Computed values

At the DFT-r2SCAN level, Be₂ZnSe₃ in Cc ((001) biaxial strain, ε∥ = +3.6%, ε⊥ = 0) shows a lowest optical phonon at the zone centre (negative if imaginary) of 78.67 cm⁻¹, a mean electronic relative permittivity of 5.833 and a long-wavelength refractive index (mean over directions) of 2.415.
According to DFT-r2SCAN, Cr₂AlB in P6₃/mmc (-1.6% uniaxial strain parallel to [11-20]) has a density of states within about 0.2 eV of the Fermi level of 0.814 states/eV per atom, an energy relative to the unstrained cell of 2.408 meV/atom and a uniaxial stress, positive in tension of -4.166 GPa.
According to vdW-DF2, Pd₂PtSn in P4/mmm ((001) biaxial strain, ε = -1.5%) has a volume of 18.5 Å³ per atom.
According to DFT-r2SCAN, K₆Hg₃O in C2/m (pressurized to 2 GPa) (remark: without LO-TO splitting) has a highest zone-center phonon of 304 cm⁻¹.
At the PET-MAD-S 1.6 (machine-learned potential) level, CsKAgF5 in Pmmm shows a bulk modulus of 22 GPa.
According to DFT-PBEsol, Ca₂TiO₄ in Pbam has a hole mass (harmonic mean over directions) of 1.212 m_e, a shear modulus (Hill average) of 77.40 GPa, a Young's modulus (Hill average) of 196.2 GPa, a Poisson's ratio (Hill average) of 0.267 and a longitudinal speed of sound in a polycrystal of 7.978 km/s.
At the PET-OMAD-S (machine-learned potential) level, Ag8CuNi in Cmmm (-3% biaxial strain in the (001) plane) shows a volume of 15.1 Å³ per atom.
At the MACE-MPA-0 (machine-learned potential) level, PtPb₂ in Fm-3m shows a longitudinal speed of sound in a polycrystal of 2.578 km/s, a transverse speed of sound in a polycrystal of 1.244 km/s and an elastic Debye temperature of 139.4 K.
According to DFT-PBEsol, ScIn₅N₆ in P3m1 (remark: without LO-TO splitting) has a highest zone-center phonon of 626 cm⁻¹.
At the DFT-r2SCAN level, AuCu₆Zn in P4/mmm shows a volume of 12.5 Å³ per atom.
According to PET-OMat-S (machine-learned potential), TiNb2Mn3 in P4/mmm has a lowest optical phonon at the zone centre (negative if imaginary) of 95.19 cm⁻¹.
According to r2SCAN+D3(BJ), YScAl₄ in F-43m has a formation energy of -0.57 eV per atom.
According to M06-SX, Zr₃Ir₂AgAl₃ in P-62m has a density of states within about 0.2 eV of the Fermi level of 0.113 states/eV per atom.
At the DFT-PBEsol level, Zn₂CdGe₃As₆ in C2 shows a lowest optical phonon at the zone centre (negative if imaginary) of 52.25 cm⁻¹.
At the DFT-r2SCAN level, ordered In₀.₄Ga₀.₆As₀.₆Sb₀.₄ in R3m shows a density of 5.469 g/cm³, a mean distance to the nearest neighbour of 2.559 Å, a lattice constant a of 4.263 Å, a lattice constant c of 52.50 Å and a mean distance from the As site to its 4 nearest neighbours of 2.568 Å.
According to AFQMC, B4AsP3 in Cm has a cohesive energy of 5.077 eV/atom.